Simulation summary

| formula | theory | remark | log10 k_des (s⁻¹) at 200 °C | log10 k_des (s⁻¹) at 300 °C | log10 k_des (s⁻¹) at 400 °C |
|---|---|---|---|---|---|
| SiH₃Cl on Ru/Si-terminated RuSi(110) (CsCl prototype) | detailed balance with unit sticking on rev-vdW-DF2 | this method missed its lab check on binding energies; some starts fell apart, so it may be short-lived | -1.1 | 1.9 | 4.0 |
| Ni(111) with adsorbed NiO | detailed balance with unit sticking on r²SCAN+rVV10//rev-vdW-DF2 | the same calculation in rev-vdW-DF2 missed its lab check on binding energies | -31.4 | -23.0 | -17.1 |
| BHCl2 adsorbed on Rh(211) | detailed balance with unit sticking on RPBE//rev-vdW-DF2 | the same calculation in rev-vdW-DF2 missed its lab check on binding energies; some starts fell apart, so it may be short-lived | 5.5 | 7.5 | 8.8 |
| MoOI adsorbed on Mo(321) | detailed balance with unit sticking on RPBE//rev-vdW-DF2 | the same calculation in rev-vdW-DF2 missed its lab check on binding energies | -44.1 | -33.2 | -25.5 |